DFT results

When RaAl(BO$_3$)F$_2$ (P$\bar{6}$2c, no. 190) (temperature: 300, mass of: Ra, mass: 137.3) is calculated with Boltzmann equation in r2SCAN, with Ra's mass set to 137.3, the relative coherence contribution to the lattice thermal conductivity at 300 K (BTE, r2SCAN, one element's mass changed) is 6.06 %, the four-phonon scattering fraction for heat-carrying modes at 300 K from the Boltzmann transport equation with r2SCAN and an altered atomic mass for one element is 11.6 %, the phonon MFP at 50% κ$_L$ accumulation at 300 K from the r2SCAN BTE with the atomic mass of one element modified is 19.7 nm, the lattice thermal conductivity along the a axis at 300 K from the Boltzmann transport equation in r2SCAN with the atomic mass of one element changed is 3.62 W m⁻¹ K⁻¹, the phonon thermal conductivity along the b axis at T = 300 K from r²SCAN Boltzmann transport calculations with the mass of one atomic species modified is 3.62 W m⁻¹ K⁻¹ and the c-axis lattice thermal conductivity at 300 K from the Boltzmann transport equation in r2SCAN with the atomic mass of one element altered is 2.82 W m⁻¹ K⁻¹. When 9R-BaGeO$_3$ (temperature: 300, mass of: O, mass: 1.0) is calculated with Boltzmann equation in r2SCAN, with O's mass set to 1, the relative coherence contribution to the lattice thermal conductivity at 300 K (BTE, r2SCAN, one element's mass changed) is 2.40 %, the four-phonon scattering fraction for heat-carrying modes at 300 K from the Boltzmann transport equation with r2SCAN and an altered atomic mass for one element is 6.1 %, the phonon MFP at 50% κ$_L$ accumulation at 300 K from the r2SCAN BTE with the atomic mass of one element modified is 78.7 nm, the lattice thermal conductivity along the a axis at 300 K from the Boltzmann transport equation in r2SCAN with the atomic mass of one element changed is 8.80 W m⁻¹ K⁻¹, the phonon thermal conductivity along the b axis at T = 300 K from r²SCAN Boltzmann transport calculations with the mass of one atomic species modified is 8.80 W m⁻¹ K⁻¹ and the c-axis lattice thermal conductivity at 300 K from the Boltzmann transport equation in r2SCAN with the atomic mass of one element altered is 8.77 W m⁻¹ K⁻¹. We ran Boltzmann equation in r2SCAN, with In's mass set to 69.7 on CuAu-I ordered InGaAs2 (P-4m2) (temperature: 300, mass of: In, mass: 69.7) and found that its relative coherence contribution to the lattice thermal conductivity at 300 K (BTE, r2SCAN, one element's mass changed) is 0.23 %, its four-phonon scattering fraction for heat-carrying modes at 300 K from the Boltzmann transport equation with r2SCAN and an altered atomic mass for one element is 12.2 %, its phonon MFP at 50% κ$_L$ accumulation at 300 K from the r2SCAN BTE with the atomic mass of one element modified is 198.7 nm, its lattice thermal conductivity along the a axis at 300 K from the Boltzmann transport equation in r2SCAN with the atomic mass of one element changed is 27.21 W m⁻¹ K⁻¹, its phonon thermal conductivity along the b axis at T = 300 K from r²SCAN Boltzmann transport calculations with the mass of one atomic species modified is 27.21 W m⁻¹ K⁻¹ and its c-axis lattice thermal conductivity at 300 K from the Boltzmann transport equation in r2SCAN with the atomic mass of one element altered is 24.54 W m⁻¹ K⁻¹. When La2ThSe5 (Pnma) (temperature: 300, mass of: Se, mass: 16.0) is calculated with Boltzmann equation in r2SCAN, with Se's mass set to 16, the relative coherence contribution to the lattice thermal conductivity at 300 K (BTE, r2SCAN, one element's mass changed) is 8.95 %, the four-phonon scattering fraction for heat-carrying modes at 300 K from the Boltzmann transport equation with r2SCAN and an altered atomic mass for one element is 4.9 %, the phonon MFP at 50% κ$_L$ accumulation at 300 K from the r2SCAN BTE with the atomic mass of one element modified is 43.2 nm, the lattice thermal conductivity along the a axis at 300 K from the Boltzmann transport equation in r2SCAN with the atomic mass of one element changed is 2.28 W m⁻¹ K⁻¹, the phonon thermal conductivity along the b axis at T = 300 K from r²SCAN Boltzmann transport calculations with the mass of one atomic species modified is 3.03 W m⁻¹ K⁻¹ and the c-axis lattice thermal conductivity at 300 K from the Boltzmann transport equation in r2SCAN with the atomic mass of one element altered is 2.79 W m⁻¹ K⁻¹.